crystal & symmetry & system & method & remark & result \\
\hline
ordered GaSe₀.₅S₀.₅ & C2/m & atomically thin sheet, 2-layer stack & DFT-LDA & - & electron affinity 4.25 eV \\
Bi₃ScO₄Se₂ & Amm2 & - & MACE-MPA-0 (machine-learned potential) & - & highest zone-centre vibration of the computed cell 539.5 cm⁻¹ \\
NbWS4 & Pm & sheet, 1 layer & PBE+D3(BJ) & - & formation energy -0.94 eV per atom \\
AlScIn₄As₄N₂ & P3m1 & - & GGA-PBEsol & - & density of states within about 0.4 eV of the Fermi level 0.110 states/eV per atom; energy of mixing from In4ScAlN6 and In4ScAlAs6 in the P3m1 structure 164.2 meV/atom \\
ordered ZnSe₀.₅Te₀.₅ & P4̄m2 & neutral selenium antisite on the tellurium site (SeTe), 32-site supercell, all Δμ = 0 relative to the elemental phases & PET-OMat-S (machine-learned potential) & - & formation energy -0.48 eV \\
Na3VO4 & I-42m & - & GGA-PBEsol & - & theoretical band gap 3.89 eV \\
Zn₂Cd₃MgO₆ & P3m1 & neutral cadmium antisite on the zinc site (CdZn) (site 1 of 2), cell size N_atoms = 36 & HSEsol & - & theoretical widest gap near the Fermi level 1.369 eV; theoretical gap between filled and empty levels 1.369 eV \\
(001) B1 zirconium nitride surface & - & film thickness 13.7 Å & r²SCAN+rVV10 & doubtful: it includes the strain energy of another functional's geometry & surface energy 1.84 J/m² \\